First-principles data

Calculations on the reaction AlI2* + F* + HI(g) → AlI3* + HF(g) at a top Al atom (originally bonded to 5 F) on (11-20) surface of α-AlF<sub>3</sub> (1.39 nm² cell) with RPBE//r2SCAN+rVV10 (remark: not checked against measurements; a state may be metastable) yield a reaction energy of the ligand's uptake of 1.39 eV.

With RPBE//r2SCAN+rVV10, we obtain for the reaction Al* + F* + CH3SH(g) → Al(SCH3)* + HF(g) at a top Al atom (originally bonded to 3 O and 3 F) on fluorinated α-Al<sub>2</sub>O<sub>3</sub>(0001) with 15.3 F/nm² (1.37 nm² cell) (remark: not checked against measurements) a reaction energy of the ligand's uptake of 1.97 eV.

Calculations on the reaction Ga(dmae)* + F* + Hdmae(g) → Ga(dmae)2* + HF(g) (dmae = 2-dimethylaminoethoxide) at a top Ga atom (originally bonded to 5 F) on 5-fold site on the GaF<sub>3</sub>(01-12) surface (2.01 nm² cell) with RPBE//r2SCAN+rVV10 (remark: not checked against measurements; a state may be metastable) yield a reaction energy of the ligand's uptake of 0.44 eV.